DFT results

## ZnTe (#216), zinc-on-tellurium antisite (Zn(Te))
hybrid DFT (HSE06) results
no-phonon line energy for hole trapping by the defect in charge state 0: 1.27 eV
Franck-Condon shift dFC for capture of a hole by a center of charge 0: 0.41 eV
mean phonon energy ħω for hole capture at q = 0: 17 meV
lower bound on the HR factor for hole capture at charge 0: 24.3
classical barrier height Eb for nonradiative h⁺ capture at q = 0: 0.44 eV
Eem (radiative h⁺ capture, initial charge 0): 0.86 eV

## Cd4ZnS5 (R3m), Zn vacancy
r2SCAN with HSE06 band edges results
remark: further charges may be stable
(2+/0) defect level above the top of the valence band: 0.66 eV
(2+/0) defect level below the bottom of the conduction band: 1.54 eV
(1-/2-) defect level above the top of the valence band: 1.19 eV
(1-/2-) defect level below the bottom of the conduction band: 1.01 eV

## SrCu2GeSe4 (Ama2), Cu vacancy, in the growth that favours it most
r2SCAN with HSE06 band edges results
formation energy for EF in the middle of the band gap: -0.02 eV

## CuGaTeS (#9), tellurium vacancy (V(Te))
DD-RSH-CAM results
remark: further charges may be stable
(2+/0) defect level above the top of the valence band: 0.34 eV
(2+/0) defect level below the bottom of the conduction band: 1.65 eV
(0/2-) defect level above the top of the valence band: 1.53 eV
(0/2-) defect level below the bottom of the conduction band: 0.46 eV

## Ca3InP3(100) surface (#62), a half layer of P termination above Ca, Ca, P, Ca, InP, InP, Ca, P, Ca, Ca and 2 P, from the bulk band edges
hybrid DFT (HSE06) results
E_vac − E_VBM: 3.84 eV

## YScO3 (#185), cobalt replacing scandium (Co(Sc))
hybrid DFT (HSE06) results
(1+/0) defect level above the top of the valence band: 0.68 eV
donor ionization energy (1+/0): 4.19 eV
acceptor ionization energy (0/1-): 1.81 eV
(0/1-) defect level below the bottom of the conduction band: 3.07 eV

## Sr2Sn(OH)8(100) surface (#14), H (out of OH) termination above O, H, O (out of OH) and Sr, from the bulk band edges
DFT (r2SCAN) results
EA: 1.80 eV

## Rb2NaMnO4(100) surface (#11), Na termination above 2 O
r2SCAN+U results
surface formation energy: 0.40 J/m²

## LaIr5(10-10) surface (#191), LaIr termination above Ir
DFT (r2SCAN) results
E_vac − EF: 3.20 eV

## La3SbS6 (Cmc21), Sb on La's site, site 8b at 0.19 0.4 0.08, in the growth that favours it most
r2SCAN+rVV10 with HSE06 band edges results
remark: further charges may be stable
formation energy for EF in the middle of the band gap: 0.42 eV

## monoclinic ZrO2 (#14), gold replacing zirconium (Au(Zr))
hybrid DFT (HSE06) results
(1+/1-) defect level above the top of the valence band: 1.34 eV
(1+/1-) defect level below the bottom of the conduction band: 3.92 eV
(1-/2-) defect level above the top of the valence band: 3.25 eV
(1-/2-) defect level below the bottom of the conduction band: 2.01 eV
(2-/3-) defect level above the top of the valence band: 3.69 eV
(2-/3-) defect level below the bottom of the conduction band: 1.56 eV

## zinc-blende AlAs, interstitial vanadium diffusion, doubly positive, unpaired electrons: 3
hybrid DFT (HSE06) results
ΔEm for 3D migration: 1.80 eV

## PbSb2Te4(10-110) surface (#166), Te termination above Sb, from the bulk band edges
hybrid DFT (HSE06) results
E_vac − E_VBM: 4.58 eV

## reidite (ZrSiO4) (I41/a), interstitial O
r2SCAN with HSE06 band edges results
unpaired-electron count n_unp at a net charge of +2: 0.00
unpaired-electron count n_unp at a net charge of +1: 1
unpaired-electron count n_unp at a net charge of 0: 0.00
unpaired-electron count n_unp at a net charge of -2: 0.00

## Ca5Ge3O11 (#2), oxygen self-interstitial (O(i))
r2SCAN with HSE06 band edges results
no-phonon line energy for hole trapping by the defect in charge state -2: 2.72 eV
Franck-Condon shift dFC for capture of a hole by a center of charge -2: 1.50 eV
Eem (radiative h⁺ capture, initial charge -2): 1.23 eV
300 K emission peak width (FWHM) for capture of a VBM hole by the -2 charge state: 0.70 eV

## magnetoplumbite-type SrAl12O19(10-13) surface, Al (out of 3 Al) termination above a half layer of O and Al3O4
DFT (r2SCAN) results
E_vac − EF: 5.08 eV

## ZnAs2 (#14), neutral arsenic vacancy (V(As)), site 4e at 0.24 0.51 0.94, As-rich
DFT (r2SCAN) results
defect formation energy (no ionic relaxation): 2.85 eV
change in net magnetic moment: 1 Bohr magnetons

## Cd2ZnSe2S (#36), nitrogen replacing sulfur (N(S)), in the growth that favours it most
r2SCAN+rVV10 with HSE06 band edges results
remark: further charges may be stable
defect formation energy ΔHD,q (q = 0, EF = EV): 2.92 eV
defect formation energy ΔHD,q (q = -1, EF = EV): 3.21 eV

## HfSe3 (P21/m), Cl on Se's site, site 2e at 0.74 0.25 0.45, in the growth that favours it most
r2SCAN+rVV10 with HSE06 band edges results
defect formation energy ΔHD,q (q = +1, EF = EV): 0.18 eV
defect formation energy ΔHD,q (q = 0, EF = EV): 1.09 eV

## cubic SrTiO3 (Pm-3m), Cr on Sr's site
hybrid DFT (HSE06) results
remark: further charges may be stable; The perfect crystal gains by a distortion that a defect or a carrier set off in another calculation, so it is probably unstable at 0 K, and these numbers are for the undistorted form
(4+/3+) defect level above the top of the valence band: 0.01 eV
(4+/3+) defect level below the bottom of the conduction band: 3.33 eV
(3+/1+) defect level above the top of the valence band: 1.08 eV
(3+/1+) defect level below the bottom of the conduction band: 2.26 eV
(1+/0) defect level above the top of the valence band: 2.90 eV
donor ionization energy (1+/0): 0.44 eV

## diamond cubic Si, complex formed by an aluminum substitutional and a sulfur substitutional (Al(Si)–S(Si))
DFT (r2SCAN) results
remark: at or just beyond a band edge in HSE06
acceptor ionization energy (0/1-): 0.89 eV

## GaVO4(112) surface (#63), 2 O termination above O
DFT (r2SCAN) results
surface relaxation Δz of the outer O atoms (relative to the slab center, outward positive): 0.39 Å

## MgCdTe2 (Pmn21), self-trapped electron
r2SCAN+rVV10 results
remark: no self-trapped carrier was found
energy gain upon self-trapping: 0.00 eV

## Sc2InSe(0001) surface (#194), In termination above Sc
DFT (r2SCAN) results
E_vac − EF: 4.05 eV